Computed values

TiAlN2 in No. 141, diffusion of interstitial P, at rest P takes a site of N and pushes that atom out, in the fastest direction, within the (001) plane, under 1 bar each of PH3 and H2, as if the solution stayed dilute and no compound formed | r2SCAN+rVV10 + harmonic transition-state theory on rescaled r2SCAN geometries and vibrations (remark: not checked against measurements; the small cell strains the interstitial, raising its energy; the small cell strains the saddle, raising its energy; one saddle of the network is mostly a move of host atoms, with an assumed prefactor) | log10 permeability in atoms/(m·s) at 100 °C: -107.0 | log10 permeability in atoms/(m·s) at 400 °C: -49.1 | log10 permeability in atoms/(m·s) at 800 °C: -22.1
beta-Ga2O3 (010) (clean surface), C atom (in C2H6Al; bonded to 3 H and Al, and to Ga of the surface) of reacted AlMe3 (split into C2H6Al (on Ga and O) and CH3 (on Ga)), coverage 0.73 per nm² | HSE06 ΔSCF on r2SCAN+rVV10 geometries (remark: not checked against measurements; the surface is metastable, as it has a lower form; other products may be lower) | shift in C 1s binding energy from that of C bonded to 3 H and Al in gaseous trimethylaluminum (TMA): 1.19 eV
H2 adsorbed on Mo(110) precovered with 1.7 PhMe per nm², 1.75 nm² cell | rev-vdW-DF2 (remark: this method missed its lab check on clean surfaces; it may split as it lands; the search may have missed a lower arrangement of the layer; the clean surface's cell may differ in width) | change in adsorption energy relative to the clean surface (positive = weaker binding): 0.06 eV
Sn-doped BAs (F-43m, 5.7×10²⁰ cm⁻³, 1.56% of B sites substituted), periodic array of neutral dopants, at the undoped r2SCAN lattice, no spin-orbit coupling | TASK on r2SCAN geometries (remark: not checked against measurements) | shift of the valence band maximum on doping, referenced to the host atomic cores: 0.000 eV | fraction of spectral weight preserved at the valence band edge: 98 % | tin character of the valence band edge: 1.4 % | host-core-aligned shift of the conduction band minimum (CBM) with doping: -0.069 eV | spectral weight retained by the conduction band edge: 98 % | Sn contribution to the conduction band minimum: 2.9 %
SiC (silicon carbide) in No. 216, substitutional As on the Si site at the Si-core 90° Shockley partial, Burgers vector 1/6⟨112⟩, line along ⟨110⟩, glide plane (111), core structure: glide set, with the double-period reconstruction, one defect per 12.3 Å of line | HSE06 on r2SCAN geometries (remark: not checked against measurements) | stable q (core site, EF − EV = Eg/2): 1 e | lowest-formation-energy charge state in the bulk crystal, EF at midgap: 1 e
Ag at the Σ3 (112)[1-10] symmetric tilt grain boundary in fcc Rh, substituting for Rh 3.6 Å from the boundary plane, one solute atom per 0.71 nm² | r2SCAN meta-GGA (remark: this method missed its lab check) | E_seg relative to a substitutional site in bulk Rh (negative if bound): -0.12 eV
reaction CH3CH2OH* → CH3CHOH* + H* on Ir(111) precovered with 1.9 hfac per nm², 1.61 nm² cell, hfac: hexafluoroacetylacetonate | rev-vdW-DF2 (remark: this method missed its lab check on clean surfaces' barriers; the barrier may be too high, as the path starts above the reactants' lowest state; any barrier to entering the layer is left out) | energy of the activated complex relative to the reactant in the gas phase: -0.07 eV
ZrSSe on SnS2 with the Se plane at the interface (Se-Zr-S upward), sliding from AbC AcB to AbC BaC stacking, sites lettered from the bottom, anions in capitals, strained to a common lattice | HSE06-D3(BJ) on r2SCAN+rVV10 geometries (remark: not checked against measurements) | change in electrostatic potential difference across the slab (vacuum above minus vacuum below): -93.3 mV | 2D switchable OOP polarization (half the absolute change in dipole moment per area): 0.413 pC/m